When rhombohedral O12 Tl2 W3 Zr1 (space group No. 166) is calculated with r²SCAN shifted to the HSE06 gap, the refractive index at long wavelengths is 2.25, the electronic permittivity is 5.05, the refractive index at 589 nm is 2.35, the birefringence at long wavelengths is 0.044, the birefringence at 589 nm is 0.045 and the Abbe number is 17.

We ran r²SCAN+rVV10 on triclinic Bi2 Br7 Cs1 (space group No. 2) and found that its electrons per atom (filled shells, Cs 5p) is 6.0, its band centre from the valence band top (filled shells, Cs 5p) is -6.65 eV, its electrons per atom (filled shells, Bi 6s) is 2.0, its band centre from the valence band top (filled shells, Bi 6s) is -9.36 eV, its electrons per atom (filled shells, Bi 6p) is 2.0 and its electrons per atom (filled shells, Br 4p) is 5.4.

When the 57Fe Mössbauer spectrum of YFe2C2 (space group Fddd) is calculated with r²SCAN, the isomer shift against α-iron (Fe) is -0.13 mm/s, the quadrupole splitting (Fe) is 0.49 mm/s, the field gradient Vzz (Fe) is 2.93 ×10²¹ V/m² and the field gradient's asymmetry (Fe) is 0.09.

We ran r²SCAN on Ti3TaRu2 (space group P4/mmm) and found that its mean Bader charge (Ti) is 1.28 e, its mean Bader charge (Ta) is -0.76 e and its mean Bader charge (Ru) is -1.53 e.